First-principles data

compound	case	functional	remark	result
bare Ru(0001)	surface Ru atom (bonded to 9 Ru, and to C and Hf of the adsorbate; 0.1 Å above the adsorbate-free surface's top heavy atom; one of 2 alike) beside intact adsorbed Hf(MeCp)2Me(OMe), coverage 0.63 per nm²	RPBE ΔSCF on r²SCAN+rVV10 geometries	its lab check passed, but had no case like this; partly dissociated, with a bond stretched by over 18%; at best metastable, as a reacted form is lower	E<sub>B</sub>(Ru 3d5/2) (E<sub>F</sub> = 0, calibrated to one experimental line) 279.76 eV; ruthenium 3d5/2 core-electron binding energy shift (ΔCEBE) from the same level in the substrate -0.24 eV
a-SiO<sub>2</sub> (4.1 OH/nm²)	Ru atom (bonded to 2 O of the surface) of the adsorbed product of the step O-H* + O-Ru(C5H5)* → (O)2Ru* + CpH (earlier: RuCp2 binds at O-H and loses Cp as CpH), coverage 0.69 per nm²	PBEsol ΔSCF on r²SCAN+rVV10 geometries	its lab check passed, but had no case like this; one small patch, and a learned potential made the glass; the surface is metastable, as it has a lower form; its calibration, in a metal, may not carry over; the product may have lower forms; less sure, as electrons probably drifted into a level that the hole pulls down; about the mean of a spin-split line; functionals disagree widely; less sure for a transition metal in a compound	Ru 3d5/2 binding energy (referenced to the vacuum level of the adsorbate-free surface, calibrated to one measured line) 288.67 eV